[HSE06] orthorhombic Sr2OSe (space group Pmmn, no. 59): V/N = 24.6 Å³ per atom
[G0W0@r²SCAN] Sc4HfN4 (space group R-3m): inelastic lifetime τ of 2 eV electrons in the G0W0 approximation = 3.6 fs, mean free path for inelastic scattering of 2 eV electrons at the G0W0 level = 1.4 nm, mean free path for inelastic scattering of 5 eV electrons at the G0W0 level = 0.3 nm, G0W0 hole lifetime at 2 eV = 2.7 fs, hole IMFP at 2 eV (G0W0) = 0.5 nm
[r²SCANh] hexagonal Sm3CuGeS7 (space group P6_3, no. 173) (remark: 4f levels left out): computed E_gap = 2.61 eV [experiment: band gap = 2.29 eV (hexagonal, approximate)]
[r2SCAN] monoclinic SrCaLaBiO6 (11-3) surface (space group Pc, no. 7): surface formation energy = 1.07 J/m²